Simulation summary

When a Zn atom (neighbours O at 1.90, 1.95 and 2.06 Å; H at 1.66 Å; nearest metal Zn at 2.92 Å; 1.66 Å from the defect) at interstitial H (charge -1; as H on metal; nearest metals Zn at 1.7 Å, Ga at 1.7 Å, Zn at 2.7 Å, Zn at 3.0 Å and Zn at 3.1 Å) in amorphous Ga-Zn oxide (Ga:Zn = 1:2) is calculated with LAK ΔSCF on r2SCAN geometries (remark: not checked against measurements; a learned potential made the glass; usually not the lowest form at this charge; without the cell's charged background, about 0.2 eV higher per unit of positive charge), the core-level Zn 2p binding-energy shift (relative to its element's mean in the defect-free film) is -0.05 eV.
When a Zn atom (neighbours O at 1.91, 1.98 and 2.05 Å; H at 1.62 Å; nearest metal Zn at 2.76 Å; 1.62 Å from the defect) at an O vacancy with one H 2.6 Å away (charge -1; as H on metal; the missing O was bonded to 2 In and 2 Zn; the metals nearest to the vacant site are In at 1.6 Å, In at 2.0 Å, Zn at 2.2 Å, Zn at 2.3 Å and Ga at 3.4 Å) in amorphous InGaZnO₄ with a low mass density of 5.24 g cm⁻³ is calculated with r2SCAN ΔSCF (remark: not checked against measurements; a learned potential made the glass; metals trap two of the electrons, and in HSE06 such forms are almost never as stable as charge +1; without the cell's charged background, about 0.2 eV higher per unit of positive charge), the core-level Zn 2p binding-energy shift (relative to its element's mean in the defect-free film) is -0.15 eV.
When a Zn atom (with a share of the trapped electrons; neighbours O at 2.00, 2.00 and 2.09 Å; nearest metal Zn at 2.43 Å; 2.25 Å from the defect) at interstitial H (charge -1; as a hydroxyl; nearest metals Zn at 2.2 Å, Zn at 2.4 Å, Zn at 2.4 Å, Zn at 2.4 Å and Zn at 2.8 Å) in amorphous Ga-Zn-O with Ga:Zn = 1:5 is calculated with LAK ΔSCF on r2SCAN geometries (remark: not checked against measurements; a learned potential made the glass; it may ionize in a larger cell; metals trap two of the electrons, and in HSE06 such forms are almost never as stable as charge +1; includes a lasting rearrangement of the glass; without the cell's charged background, about 0.2 eV higher per unit of positive charge), the core-level Zn 2p binding-energy shift (relative to its element's mean in the defect-free film) is -0.66 eV.
We ran HSE06 ΔSCF on r2SCAN geometries on a Zn atom (with a share of the trapped electrons; neighbours O at 1.96, 1.97 and 2.18 Å; nearest metal Zn at 2.51 Å; 1.55 Å from the defect) at an O vacancy with one H 2.1 Å away (charge -1; as H on metal; the missing O was bonded to 1 In and 3 Zn; the metals nearest to the vacant site are Zn at 1.6 Å, Zn at 1.9 Å, In at 2.0 Å, Zn at 2.7 Å and Zn at 3.3 Å) in amorphous 3:1:1 indium-gallium-zinc oxide (remark: not checked against measurements; a learned potential made the glass; it may ionize in a larger cell; metals trap two of the electrons, and in HSE06 such forms are almost never as stable as charge +1; without the cell's charged background, about 0.2 eV higher per unit of positive charge) and found that its core-level Zn 2p binding-energy shift (relative to its element's mean in the defect-free film) is -0.06 eV.
When a Zn atom (bonded to 4 O at 1.92 to 2.02 Å; 4.3 Å from the defect's centre; 5.1 Å into the amorphous InGaZn4O7 from the interface) at N on O's site with added H (charge +3; spin moment 1 μB; 5.8 Å into the amorphous InGaZn4O7 from the interface) in a stack of amorphous Al₂O₃ film on amorphous InGaZn₄O₇ is calculated with PBEsol ΔSCF on HSE06 geometries (remark: atoms' shifts narrowly missed their lab check; one small model of the interface; the mean of any spin-split line; includes a wider rearrangement of the stack; atoms move off their sites), the core-level Zn 2p binding-energy shift (relative to the mean line inside the amorphous InGaZn4O7 without the defect) is 0.65 eV.
We ran LAK ΔSCF on r2SCAN geometries on a Zn atom (neighbours O at 1.89, 2.02, 2.06 and 2.15 Å; nearest metal Ga at 2.80 Å; 2.44 Å from the defect) at interstitial H (charge +1; as a hydroxyl; nearest metals Zn at 2.4 Å, Zn at 2.5 Å, Zn at 2.5 Å, Ga at 3.0 Å and Zn at 3.0 Å) in amorphous Ga-Zn-O with Ga:Zn = 1:1 (remark: not checked against measurements; a learned potential made the glass; without the cell's charged background, about 0.2 eV higher per unit of positive charge) and found that its core-level Zn 2p binding-energy shift (relative to its element's mean in the defect-free film) is 0.59 eV.
We ran LAK ΔSCF on r2SCAN geometries on a Zn atom (neighbours O at 1.85, 1.92, 1.99 and 2.11 Å; nearest metal Zn at 2.72 Å) in amorphous In-Ga-Zn oxide (In:Ga:Zn = 2:3:1) (defect-free, quenched sample 6) (remark: not checked against measurements; a learned potential made the glass) and found that its core-level Zn 2p binding-energy shift (relative to its element's mean in the defect-free film) is -0.07 eV.
When the nearest metal to an H on metal at an O vacancy holding one H (charge -1; with two electrons trapped on metals) in amorphous 4:1:1 indium-gallium-zinc oxide is calculated with r2SCAN ΔSCF (remark: not checked against measurements; a learned potential made the glass; without the cell's charged background, about 0.2 eV higher per unit of positive charge; most sites may ionize in a larger cell; some sites include a lasting rearrangement of the glass; most sites are probably less stable than at charge +1), the core-level Zn 2p binding-energy shift (relative to its element's mean in the defect-free film, mean over 6 sites where that is Zn) is -0.07 eV, the core-level Zn 2p binding-energy shift (relative to its element's mean in the defect-free film, lowest of 6 sites where that is Zn) is -0.36 eV and the core-level Zn 2p binding-energy shift (relative to its element's mean in the defect-free film, highest of 6 sites where that is Zn) is 0.53 eV.
When a Zn atom (neighbours O at 1.83, 1.88 and 1.99 Å; nearest metal Zn at 2.88 Å; 2.19 Å from the defect) at an O vacancy (charge +2; the missing O was bonded to 2 In and 1 Zn; nearest metals In at 2.1 Å, Zn at 2.2 Å, In at 2.3 Å, Zn at 2.6 Å and Zn at 3.2 Å) in amorphous In-Zn-O with In:Zn = 1:2 is calculated with r2SCAN ΔSCF (remark: not checked against measurements; a learned potential made the glass; without the cell's charged background, about 0.2 eV higher per unit of positive charge), the core-level Zn 2p binding-energy shift (relative to its element's mean in the defect-free film) is 1.03 eV.
We ran HSE06 ΔSCF on r2SCAN geometries on Zn on Ga's site next to a vacancy of P in zinc-blende GaP in F-43m (charge +2, atom: Zn with 3 P at 2.29 Å, part of the defect) (remark: such values missed their lab check, which had only other elements; one k-point can split like atoms by about 0.3 eV) and found that its core-level Zn 2p binding-energy shift (relative to Zn on Ga's site at charge -1) is 1.50 eV.
When a Zn atom (with a share of the trapped electrons; neighbours O at 2.00, 2.02 and 2.03 Å; nearest metal Ga at 2.46 Å; 1.57 Å from the defect) at an O vacancy (charge 0; the missing O was bonded to 1 In, 1 Ga and 1 Zn; nearest metals Ga at 1.4 Å, Zn at 1.6 Å, In at 2.1 Å, Zn at 3.3 Å and Zn at 3.4 Å) in amorphous In-Ga-Zn oxide (In:Ga:Zn = 5:1:3) is calculated with LAK ΔSCF on r2SCAN geometries (remark: not checked against measurements; a learned potential made the glass), the core-level Zn 2p binding-energy shift (relative to its element's mean in the defect-free film) is -0.02 eV.
When a Zn atom (with a share of the trapped electrons; neighbours O at 1.96, 2.03 and 2.06 Å; nearest metal Zn at 2.50 Å; 1.63 Å from the defect) at an O vacancy (charge 0; the missing O was bonded to 1 In and 2 Zn; nearest metals Zn at 1.6 Å, Zn at 1.6 Å, In at 2.1 Å, Zn at 2.8 Å and In at 3.0 Å) in amorphous 1:1:2 indium-gallium-zinc oxide is calculated with HSE06 ΔSCF on r2SCAN geometries (remark: not checked against measurements; a learned potential made the glass), the core-level Zn 2p binding-energy shift (relative to its element's mean in the defect-free film) is -0.25 eV.
When a Zn atom (neighbours O at 1.92, 2.00 and 2.01 Å; H at 1.56 Å; nearest metal In at 2.89 Å; 1.56 Å from the defect) at interstitial H (charge -1; as H on metal; nearest metals Zn at 1.6 Å, In at 2.0 Å, Zn at 2.4 Å, Zn at 2.6 Å and Zn at 3.2 Å) in amorphous In-Ga-Zn oxide (In:Ga:Zn = 5:1:6) is calculated with HSE06 ΔSCF on r2SCAN geometries (remark: not checked against measurements; a learned potential made the glass; usually not the lowest form at this charge; includes a lasting rearrangement of the glass; without the cell's charged background, about 0.2 eV higher per unit of positive charge), the core-level Zn 2p binding-energy shift (relative to its element's mean in the defect-free film) is 0.29 eV.